Computed values

Calculations on Pd8SbTe2 (C2/m) with optPBE-vdW yield a DOS within ~0.4 eV of EF of 0.472 states/eV per atom.

Calculations on a substitutional tellurium impurity at the antimony site in tetragonal Ga₄N₂AsSb (No. 115) (site fraction 1/4) with rev-vdW-DF2 (remark: doubtful) yield a DOS within ~0.4 eV of EF of 0.192 states/eV per atom.

Calculations on Pt substituting for Au in LaAuCu4 (F-43m) (1 in 4) with DFT (PBEsol) yield a DOS within ~0.4 eV of EF of 0.468 states/eV per atom.

With r2SCAN+SOC, we obtain for a substitutional ruthenium impurity at the silicon site in hexagonal Hf₅Si₃ (hafnium silicide) (No. 193) (site fraction 1/12) a DOS within ~0.4 eV of EF of 0.557 states/eV per atom.